Calculated properties

r2SCAN+rVV10 gives a Zn atom (bonded to 2 C, and to 2 Cu of the surface) of intact adsorbed ZnEt2 on bare Cu(111) (coverage 0.67 per nm²) (remark: at best metastable, as a reacted form is lower) a bond length Zn-C of 1.99 Å, a shortest bond length Zn-Cu (to the surface) of 2.46 Å, a longest bond length Zn-Cu (to the surface) of 2.47 Å and a height above the adsorbate-free surface's top heavy atom of 2.1 Å.